{"formula": "CF2 on NH2/H-terminated Si(100)-(2×1), one of each per dimer, with the NH2 groups all on one side of the dimer row", "case": "undissociated, 0.85 molecules/nm²", "xc": "ωB97M-V//r2SCAN+rVV10", "remark": "not checked against measurements; at best metastable, as a reacted form is lower in r2SCAN+rVV10", "binding energy to the surface (negative if bound) [eV]": -0.67}
{"formula": "4H-SiC", "case": "boron atom occupying a silicon lattice site, 4H structure, h site of the Si sublattice, defect charge -1, 1 × 10^20 defects per cm³, scattering by free carriers omitted", "xc": "r2SCAN + T-matrix and Boltzmann transport", "remark": "this method missed its lab check on dopants that give free carriers", "average defect scattering rate of 2 THz phonons from mass contrast alone [ns⁻¹]": 0.026, "average defect scattering rate of 3 THz phonons from mass contrast alone [ns⁻¹]": 0.13, "average defect scattering rate of 4 THz phonons from mass contrast alone [ns⁻¹]": 0.41, "average defect scattering rate of 6 THz phonons from mass contrast alone [ns⁻¹]": 2.2, "average defect scattering rate of 8 THz phonons from mass contrast alone [ns⁻¹]": 8.0, "average defect scattering rate of 12 THz phonons from mass contrast alone [ns⁻¹]": 59}
{"formula": "clean α-Al2O3(0001)", "case": "C atom (bonded to 3 H and N; one of 8 alike) of intact adsorbed Zr(NMe2)4, surface concentration Γ = 0.73 nm⁻²", "xc": "r2SCAN+rVV10", "minimum bond distance r_min(C–H) [Å]": 1.09, "longest C-H bond distance [Å]": 1.10, "internuclear distance of the carbon-nitrogen bond [Å]": 1.45, "vertical position with respect to the top non-H surface atom prior to adsorption [Å]": 4.6}
{"formula": "clean a-InGaZnO4 slab", "case": "surface In atom (bonded to 4 O, and to C of the adsorbate; 1.1 Å below the adsorbate-free surface's top heavy atom) beside intact adsorbed AlMe3, surface concentration Γ = 0.86 nm⁻²", "xc": "r2SCAN+rVV10", "remark": "one small patch, and a learned potential made the glass; at best metastable, as a reacted form is lower", "minimum bond distance r_min(In–O) [Å]": 1.98, "longest In-O bond distance [Å]": 2.41, "length of the In-C bond to the adsorbed species [Å]": 2.45}